DFT results

Compound; Symmetry; Functional; Result
Li4Pu3SbS8; R-3m; r2SCAN; E_f -1.62 eV per atom
La2RuRh3Sb4; P-4m2; r2SCAN; average volume per atom 21.7 Å3/atom
Ca2In6Sn; P-3m1; r2SCAN; "5p orbital population per Sn atom (occupied states) 2.8; E_F-referenced center of mass of the occupied Sn 5p partial DOS -3.33 eV"
CuIrF6; P-1; r2SCAN+U; saturation magnetization 0.24 T
YbGa2; P63/mmc; r2SCAN; "reflectance at 450 nm 63 %; reflectance at 550 nm 65 %; reflectance at 633 nm 59 %; reflectance at 650 nm 57 %"
NaAu(SO4)2; P21/c; r2SCAN; "average net Bader charge per Na atom 0.92 e; average net Bader charge per Au atom 1.35 e; average net Bader charge per S atom 4.02 e; average net Bader charge per O atom -1.29 e"
Mn4CoPt15; P4/mmm; r2SCAN; average volume per atom 14.8 Å3/atom
CrO3; Pmc21; r2SCAN+rVV10; conduction-band effective mass 1.80 m_0
MgP2; P21/c; r2SCAN; bulk elastic modulus 55 GPa
Sr2CuSbP; Cmc21; HSE06; calculated band gap 0.00 eV
C8H11N7O5; P-1; r2SCAN+rVV10; "2p orbital population per N atom (occupied states) 2.9; centre of gravity of the occupied N 2p states with respect to the top of the valence band -5.04 eV"
La9Ga4; I4/m; r2SCAN; "spectral width of the hyperbolic regime 0.00 eV; mean imaginary dielectric constant ε₂ due to interband transitions at wavelengths of 800 to 2500 nm 42"
Sc8PSe3S4; R-3m; r2SCAN; average volume per atom 18.8 Å3/atom
NbMoZn4; F-43m; r2SCAN; "σ_abs/V for a small spherical nanoparticle in water at λ = 400–700 nm 11 μm²/μm³; σ_abs/V for a small spherical nanoparticle in water at λ = 700–1350 nm 4.1 μm²/μm³"
ZrNi9In2; R-3m; r2SCAN; "mean Zr Bader volume 13.6 Å³; mean Ni Bader volume 12.2 Å³; mean In Bader volume 16.0 Å³"
Cs6CaS4; P63mc; r2SCAN+rVV10; calculated direct gap E_g^dir 2.29 eV
SrPd2SbAs; I4/mmm; r2SCAN; "4s orbital population per As atom (occupied states) 1.8; E_F-referenced center of mass of the occupied As 4s partial DOS -11.10 eV; 4p orbital population per As atom (occupied states) 3.7; E_F-referenced center of mass of the occupied As 4p partial DOS -3.51 eV"
Cs2Ce2SnS6; C2/m; HSE06; calculated band gap 1.21 eV
C26H20N2O2S4; P-1; r2SCAN+rVV10; "elastic modulus c44 2.3 GPa; elastic modulus c55 6.3 GPa; elastic modulus c66 7.1 GPa; elastic modulus c14 -0.9 GPa; elastic modulus c15 1.3 GPa; elastic modulus c16 -7.8 GPa"
K2Pb(SeO3)2; R-3m; r2SCAN shifted to the HSE06 gap; "E_onset (direct absorption, α = 1/μm) 4.86 eV; calculated blueshift of the absorption onset from the bandgap 0.46 eV; E_onset (direct absorption, α = 10/μm) 4.97 eV; direct optical absorption coefficient α at λ = 589 nm 0.00 per μm; limiting efficiency of a 0.5-micrometre-thick solar cell based on the direct absorption spectrum 0.0 %"
ScNi4In; F-43m; r2SCAN; D(E_F) 0.74 per eV per atom
Hf5ZrRu6; Cmmm; r2SCAN; mean imaginary dielectric constant ε₂ due to interband transitions at wavelengths of 800 to 2500 nm 26
MgCoRh2; P4/mmm; r2SCAN; "reflectance at 450 nm 64 %; reflectance at 550 nm 63 %; reflectance at 633 nm 63 %; reflectance at 650 nm 64 %"
PbS2; Pnnm; r2SCAN+rVV10; "hull distance 109 meV per atom; cohesive energy E_c 3.42 eV per atom; crystallographic density D_x 5.46 g/cc; ΔH_f (incl. SOC) -0.263 eV per atom"